Computed values

M05-2X gives Cs2Ba3Cu2Sb2S10 in P-1 a calculated widest gap near the Fermi level of 5.295 eV and a calculated gap between filled and empty levels of 5.295 eV.
GGA-PBEsol gives Cs2K2HgAs2 in R-3m a calculated widest gap near the Fermi level of 0.651 eV and a calculated gap between filled and empty levels of 0.651 eV.
HISS gives Y$_{3}$Sc$_{2}$In$_{3}$N$_{8}$ in Cm, No. 8 a calculated widest gap near the Fermi level of 2.636 eV and a calculated gap between filled and empty levels of 2.636 eV.
PBEsol0 predicts that Au substituting for Hg (next to 4 Se) in Cs2Hg3Se4 in C2/m (1 in 12) (remark: doubtful) has a calculated widest gap near the Fermi level of 1.435 eV and a calculated gap between filled and empty levels of 1.435 eV. Experimentally, undoped Cs2Hg3Se4 (Ibam) has a band gap of 2.6 eV.